Calculated properties

| formula | system | functional | shortest O-Ru distance [Å] | Bader charge of the O solute [e] | Voronoi volume of the O solute [Å³] |
|---|---|---|---|---|---|
| interstitial O at the asymmetric 53° grain boundary (12 -10 -2 3)/(-4 -6 10 13) in hcp Ru | site ranked 30 of 161 from the most stable by a learned potential, 0.77 solute atoms per nm² | DFT-r2SCAN | 1.98 | -0.98 | 11.2 |